DFT results

Task: estimate the HSE06 ΔSCF on r²SCAN geometries result for an O atom (neighbours Ga at 1.90 Å (which has 5 O), Zn at 1.91 Å (3 O), Zn at 2.08 Å (5 O), In at 2.63 Å (7 O); 2.97 Å from the defect) at interstitial H (charge -1; as H on metal; nearest metals Zn at 1.6 Å, Zn at 1.8 Å, Ga at 2.5 Å, Zn at 3.1 Å and In at 3.2 Å) in amorphous In-Ga-Zn oxide (In:Ga:Zn = 1:3:6) (remark: not checked against measurements; a learned potential made the glass; usually not the lowest form at this charge; without the cell's charged background, about 0.2 eV higher per unit of positive charge).
Answer: O 1s core-level binding energy shift relative to the O average in the defect-free film -0.82 eV

Task: estimate the r²SCAN result for gallium(III) nitride (F4̄3m) (in tension along [100], other stresses relaxed) (remark: past the first instability in r2SCAN).
Answer: lateral strain ε_lat parallel to [010] at 35% axial extension -5.4 %, lateral strain ε_lat parallel to [010] at 37.5% axial extension -5.3 %, lateral strain ε_lat parallel to [010] at 40% axial extension -5.3 %, lateral strain ε_lat parallel to [010] at 42.5% axial extension -5.3 %, lateral strain ε_lat parallel to [010] at 45% axial extension -5.2 % and lateral strain ε_lat parallel to [010] at 47.5% axial extension -5.4 %

Q: What does transition-state theory on RPBE with r²SCAN+rVV10's prefactor give for a lone Pd ad-atom directly on TiC(100), with no layer in between (remark: the same calculation in r2SCAN+rVV10 missed its lab check on barriers)?
A: The surface-diffusion hop rate per path, lowest-barrier direction, 25 °C is 1.5e+07 s⁻¹, the surface-diffusion hop rate per path, lowest-barrier direction, 100 °C is 1.2e+08 s⁻¹, the surface-diffusion hop rate per path, lowest-barrier direction, 250 °C is 1.4e+09 s⁻¹ and the surface-diffusion hop rate per path, lowest-barrier direction, 400 °C is 5.1e+09 s⁻¹.

Q: What does GGA-PBEsol give for In at the Cu(111)/N-terminated wurtzite AlN(0001̄) coincidence interface (one solute atom per 0.72 nm², matched at 13:9 surface cells, rotated by 13.9°, AlN strained by -2.2% and -2.2%) (remark: the same calculation in r2SCAN missed its lab check; an idealized interface, with no sites tried inside the AlN; the cell's two interfaces act on each other across the thin layer; the fracture surfaces are metastable; the conductor would break within itself first; includes a transfer of charge that parted faces wouldn't have)?
A: The change in Griffith work of interfacial separation per solute atom (Rice-Wang, negative if embrittling), solute on the AlN fracture surface is -2.10 eV.

Task: estimate the HSE06 on r²SCAN geometries result for an In atom (bonded to 5 O at 2.04 to 2.22 Å) in amorphous In-Ga-Zn oxide (In:Ga:Zn = 1:4:1) (defect-free, quenched sample 3) (remark: such values missed their lab check, which had only other elements; a learned potential made the glass).
Answer: ¹¹⁵In quadrupolar coupling constant C_Q 135 MHz

Q: What does rev-vdW-DF2 give for an ordered monolayer of the carboxylic acid C8H8O2 (R-COOH → RCOO* + ½ H2, R = benzyl) on unmodified tungsten (110) (4.72 molecules per nm², 2 per cell) (remark: a carboxylate has bent over, and binds through its carbon too)?
A: The mean molecule–substrate bond count is 4 per molecule, the bond length ⟨r(O_mol–W_surf)⟩ is 2.16 Å and the bond length ⟨r(C_mol–W_surf)⟩ is 2.46 Å.

Task: estimate the optB88-vdW//rev-vdW-DF2 result for Al(N(CH3)2)(Me-amd) adsorbed on Al/Cu-terminated η2-CuAl(001) (axes b < c < a) (Me-amd: N,N'-dimethylacetamidinate) (remark: the same calculation in rev-vdW-DF2 missed its lab check).
Answer: formation energy referenced to solid Al and gas-phase CH₄, NH₃ and H₂ 2.51 eV

Task: estimate the r²SCAN-D4/SMD//B3LYP-D4 result for OH⁻-induced splitting of SiF₃-OSiH₃ (SiO₂ model cluster) at its Si–O bond under aqueous conditions (1 further explicit water, etchant at 1 mol/L, associative path) (remark: this method missed its lab check; no saddle was found, so a constrained structure stands in for it; with so few waters the separated reactants lie too high, so the etchant seems too reactive).
Answer: free energy of TS1 (Si–O formation with H transfer) relative to the isolated reactants at 25 °C 26.5 kJ mol⁻¹